Computed values

transition-state theory on optB88-vdW//r2SCAN+rVV10 run on a-SiO2 (4.1 OH/nm²), reaction O-H* + Ru(tmm)(CO)3 → O-Ru(CO)3(tmm·H)* (Ru(tmm)(CO)3 = tricarbonyl(trimethylenemethane)ruthenium) at a full inhibitor layer of (dimethylamino)dimethyl(octyl)silane (bound by SiMe2(nOct)(NMe2) + H* → SiC10H23* + C2H7N; 2.8 per nm²), supercell area 1.45 nm², p_gas = 10 Pa (remark: not checked against measurements; from a constrained structure, not a true saddle; one patch of a glass that a learned potential made; the slab has a lower form; with estimated vibrations) finished: Arrhenius activation energy of the reaction from the adsorbed state at 250 °C = 4.23 eV, log10(k/s⁻¹) from the adsorbed state at 250 °C = -28.9, log10 of the reaction probability per surface collision at 250 °C = -37.4